Calculated properties

With PET-MAD, by classical dynamics, we obtain for orthorhombic Ca7Sn3O2 (space group Cmmm) (temperature: 1200) a linear thermal expansivity α averaged over 300–1200 K in MD with a foundation potential of 20.6 ×10⁻⁶ K⁻¹.

With PET-MAD, by classical dynamics, we obtain for LaRuGe (space group P4/nmm) (temperature: 1200) a linear thermal expansivity α averaged over 300–1200 K in MD with a foundation potential of 10.0 ×10⁻⁶ K⁻¹.

Calculations on orthorhombic ZrPt (space group Cmcm) (temperature: 1200) with PET-MAD, by classical dynamics yield a linear thermal expansivity α averaged over 300–1200 K in MD with a foundation potential of 9.6 ×10⁻⁶ K⁻¹.

Calculations on tetragonal Sc4NiAg3 (space group P4/mmm) (temperature: 1200) with PET-MAD, by classical dynamics yield a linear thermal expansivity α averaged over 300–1200 K in MD with a foundation potential of 16.0 ×10⁻⁶ K⁻¹.